[DFT-HSE06] In-for-P substitution near the interface of Al2O3 with In-terminated InP(001), 7.8 Å into the InP from interface 2, the lower cation-terminated (001) face of InP against Al2O3, at a site bonded to 4 In (remark: one site in one model; shallow levels aren't counted; includes a wider rearrangement of the stack; its depth differs with its charge): equilibrium charge state with EF = E_VBM of InP = 4 e, equilibrium charge state with EF at the conduction band edge of InP = -1 e